Calculated properties

Within PBEsol+D3(BJ), a (100)-oriented orthorhombic Ag-Cu-Al compound AgCu2Al surface (Pmmn, #59) (8.6 Å thick) is found to have a work function of 4.79 eV.

Within r²SCAN, the (010) surface of V3W2Mo3 (Immm) (4.4 Å film) is found to have a work function of 4.64 eV.

The (10-10) facet of hexagonal zirconium germanide (Zr2Ge) (P-62m, #189) (12.8 Å thick) was studied in PBEsol, where its work function equals 3.72 eV.

Within LDA, the (010) facet of monoclinic cesium rhodium oxide (Cs4RhO4) (C2/m, #12) (13.2 Å thick) (remark: doubtful) is found to have a work function of 3.35 eV.

An ultrathin sheet of titanium zirconium molybdenum selenide (Ti2ZrMoSe8) was studied in HSE06, where its work function equals 5.71 eV.

The (010) surface of Ca2LaIr (Pnma) (4.8 Å film) was studied in HSE06, where its work function equals 2.46 eV.

The (010) surface of Ba4SrAu (P21/m) (4.2 Å film) was studied in BLYP+D3(BJ), where its work function equals 0.70 eV.

a (100)-oriented tetragonal Hf-Ni-Sn compound Hf2Ni2Sn surface (P4_2/mnm, #136) (7.0 Å thick) was studied in r²SCAN+rVV10, where its work function equals 3.97 eV.

a (100)-oriented monoclinic Pt-Pd-Zn compound PtPd8Zn2 surface (C2/m, #12) (13.4 Å thick) was studied in PBEsol, where its work function equals 4.76 eV.

Within PBEsol, a (110)-oriented tetragonal ordered Hf1.5Zr0.5Pd surface (P4mm, #99) (9.3 Å thick) is found to have a work function of 3.92 eV.

Within PBEsol, the (110) surface of V3Ru (Fm-3m) (10.4 Å film) is found to have a work function of 4.72 eV.

Within HSE06, the (10-10) facet of hexagonal scandium gallium oxide (Sc3GaO) (P6_3/mmc, #194) (10.5 Å thick) is found to have a work function of 3.94 eV.

a (110)-oriented tetragonal Ti-W compound TiW4 surface (I4/m, #87) (14.9 Å thick) was studied in r²SCAN, where its work function equals 4.05 eV.

a (100)-oriented monoclinic V-Mo compound V10Mo surface (C2/m, #12) (5.3 Å thick) was studied in r²SCAN+D3(BJ)-ATM, where its work function equals 3.62 eV.

The (11-20) surface of Ti2PdN (R-3m) (4.4 Å film) was studied in r²SCAN, where its work function equals 3.64 eV.

Within SG4, a (100)-oriented monoclinic Au-Ag-Zn compound AuAg5Zn6 surface (C2/m, #12) (20.3 Å thick) (remark: doubtful: the k-mesh, or the interpolation on it, may be too coarse) is found to have a work function of 4.56 eV.

Within HSE06, the (100) facet of tetragonal barium palladium antimonide (BaPd2Sb2) (P4/nmm, #129) (7.1 Å thick) is found to have a work function of 3.78 eV.

The (110) surface of GaGe2Bi (I-42d) (6.4 Å film) was studied in r²SCAN (remark: doubtful), where its work function equals 4.56 eV.

Within PBEsol, a (001)-oriented tetragonal Ti-Pd compound Ti4Pd surface (I4/mmm, #139) (8.5 Å thick) is found to have a work function of 3.58 eV.

The (110) surface of AlY (Pm-3m) (7.6 Å film) was studied in r²SCAN, where its work function equals 3.74 eV.

A film with its surfaces parallel to the (100) planes of scandium palladium silicide (Sc2PdSi2) (~13 Å thick, indexed on the ordered crystal's axes, outermost Sc replaced by Mg) was studied in HSE06, where its work function equals 4.14 eV.

Within r²SCAN, a (100)-oriented monoclinic Mg-Y-Ga compound Mg2YGa4 surface (C2/c, #15) (8.1 Å thick) is found to have a work function of 3.91 eV.

a (110)-oriented cubic La-Ag-Zn compound LaAgZn2 surface (Fm-3m, #225) (7.2 Å thick) was studied in TM, where its work function equals 3.36 eV.

Within HSE06, the (10-10) surface of MnCoGe (P-62m) (5.3 Å film) is found to have a work function of 4.34 eV.

The (110) surface of Mg2RhAu (P4/mmm) (9.1 Å film) was studied in HISS+SOC, where its work function equals 4.36 eV.

Within r²SCAN, a (010)-oriented monoclinic Ta-Co-Cu compound Ta2Co3Cu3 surface (Cm, #8) (9.0 Å thick) is found to have a work function of 4.50 eV.

Within HSE06+D3(BJ), a sheet of Co2AsTe2 (P63/mmc) (3 layers) (remark: doubtful) is found to have a work function of 5.03 eV.

a (100)-oriented tetragonal Ag-Al compound AgAl surface (P4/mmm, #123) (12.8 Å thick) was studied in PBEsol, where its work function equals 4.20 eV.

Within HSE06, a (100)-oriented tetragonal Y-Ti-Ga compound YTi2Ga2 surface (I4/mmm, #139) (4.0 Å thick) is found to have a work function of 3.70 eV.

a (001)-oriented orthorhombic Ir-Rh-Al compound Ir2RhAl8 surface (Immm, #71) (11.4 Å thick) was studied in PBEsol, where its work function equals 4.67 eV.

The (110) facet of monoclinic gold gallium germanide (Au5Ga2Ge2) (C2/m, #12) (10.5 Å thick) was studied in r²SCAN, where its work function equals 4.55 eV.

Within r²SCAN+D3(BJ), an ultrathin sheet of tetragonal hafnium telluride (HfTe) (P4/nmm, #129) (layer count 2) is found to have a work function of 3.41 eV.